According to rev-vdW-DF2//r²SCAN+rVV10, the reaction MoCl3* → MoCl2* + Cl* (further dissociation; following MoCl5 → MoCl4* + Cl* and then MoCl4* → MoCl3* + Cl*; the grafted Mo is bonded to four Cu of the surface) on bare Cu(111) surface (0.88 nm² slab cell) (remark: not checked against measurements) has an activation barrier of 0.37 eV.
According to RPBE//r²SCAN+rVV10, the reaction SiHCl3(g) → SiHCl2* + Cl* (dissociative adsorption) at two neighbouring rebonded atoms at a step's foot (bare Ge and bare Ge) on otherwise H-covered Si(001)-2×1 with rebonded SB steps (4.73 nm² cell) (remark: r2SCAN+rVV10 missed its lab check on barriers) has an activation barrier (from the adsorbed state) of 0.18 eV, a transition-state energy (relative to the separated reactants) of 0.43 eV, a reverse barrier of 1.53 eV and an overall barrier (largest rise from any state to a later one) of 0.43 eV.
At the HSE06-D3(BJ)//r²SCAN+rVV10 level, the reaction C4H12NSi* + H2 → C4H13NSi + H* at a full inhibitor layer of bis(dimethylamino)dimethylsilane (bound by SiMe2(NMe2)2 + H* → SiC4H12N* + C2H7N; 0.7 per nm²) on methylated amorphous SiO2 (a model of SiOCH), with 2.8 Si-CH3 and 1.4 OH per nm² (1.45 nm² cell) (remark: r2SCAN+rVV10 missed its lab check on layers' densities and losses; one patch of a glass that a learned potential made; the slab may have a lower form) shows an activation barrier (from the adsorbed state) of 2.59 eV, a transition-state energy (relative to the separated reactants) of 2.52 eV, a reaction energy (from the separated reactants to the adsorbed products) of 0.95 eV, a reaction energy (from the separated reactants to the separated products) of 1.63 eV and a desorption energy of the gaseous product of 0.67 eV.
At the ωB97M-V//r²SCAN+rVV10 with a CCSD(T) cluster correction level, the etch step (*Si)3SiH + HF(g) → (*Si)2SiHF + *SiH (HF breaking the Si-Si back bond) on Si(111) with every top Si atom bearing a single H (lateral cell area of 1.15 nm²) (remark: r2SCAN+rVV10 missed its lab check on barriers) shows an activation barrier (from the adsorbed state) of 2.21 eV, a transition-state energy (relative to the separated reactants) of 2.12 eV and a reverse barrier of 2.32 eV.
At the PBE0-D3(BJ) on r²SCAN+rVV10 geometries level, the reaction Si-O + NH3 → Si-NH2 + H-O of one molecule with one Si-O bond in BPSG with an atomic ratio B:P:Si = 3:2:14 (modeled as Si28B6P4O75) (for one representative 1.64 Å Si–O bond, attacked Si coordinated by 4 O, leaving O by 2 Si, Si–O–Si angle 128°) (remark: barely checked against measurements; the glass is a bond-switching model; other bonds change too; probably about 0.2 eV too low, to judge by coupled cluster on molecules; includes the molecule's move from another atom, where it may react more easily) shows an activation barrier (from the molecule's lowest state beside the bond) of 2.78 eV.
According to HSE06-D3(BJ)//r²SCAN+rVV10, the reaction SiH2Cl2(g) + H* → SiH2Cl* + HCl(g) (exchange with a surface group; the two bonds swap partners) at a surface Ge atom on Ge(111) surface with H termination (1.25 nm² slab cell) (remark: not checked against measurements) has an activation barrier (from the adsorbed state) of 1.89 eV, a transition-state energy (relative to the separated reactants) of 1.55 eV, a reverse barrier (from the adsorbed products) of 1.50 eV and an overall barrier (largest rise from any state to a later one, desorption included) of 1.89 eV.
According to r²SCAN on r²SCAN+rVV10 geometries, the reaction Si-O + H2O → Si-OH + H-O of one molecule with one Si-O bond in H-free amorphous silicon oxycarbide with 9 at.% C (Si42C10O64 model) (averaged over 3 representative bonds) (remark: barely checked against measurements; the glass is a bond-switching model; probably about 0.2 eV too low, to judge by coupled cluster on molecules; at some sites the attacked bond doesn't fully break; at some sites it includes the molecule's move from another atom, where it may react more easily) has an activation barrier (from the molecule's lowest state beside the bond) of 1.57 eV.
At the optB88-vdW//r²SCAN+rVV10 level, the reaction Mo(NtBu)2(NMe2)2 → C12H29MoN4* + H* (by C-H scission, with the H going to the surface's N; Mo(NtBu)2(NMe2)2 = bis(tert-butylimido)bis(dimethylamido)molybdenum) on bare (100) face of TiN (lateral cell area: 1.78 nm²) (remark: r2SCAN+rVV10 missed its lab check on barriers; other bonds change too) shows an activation barrier (from the adsorbed state) of 1.93 eV and a transition-state energy (relative to the separated reactants) of -2.01 eV.